LDA run on trigonal Cu2GaMg3Y3 in P31m, trigonal, neutral Ga on the Mg site, 27-atom cell finished: near-Fermi-level density of states (DOS, window half-width ≈ 0.4 eV) = 0.705 states/eV per atom
HSE06 run on orthorhombic AsGaInN in Pmm2, orthorhombic, neutral missing As atom, 32-atom cell finished: near-Fermi-level density of states (DOS, window half-width ≈ 0.4 eV) = 0.066 states/eV per atom
optB88-vdW run on orthorhombic CNNbZr in Pmm2, orthorhombic, neutral missing Nb atom (next to 4 C and 2 N), 32-atom cell finished: near-Fermi-level density of states (DOS, window half-width ≈ 0.4 eV) = 0.309 states/eV per atom
HSE12s+SOC run on FeB-type SiTi finished: near-Fermi-level density of states (DOS, window half-width ≈ 0.4 eV) = 0.263 states/eV per atom